Calculated properties

orthorhombic Ga2Eu [Imma] by r²SCAN => N(E_F) 0.49 per eV per atom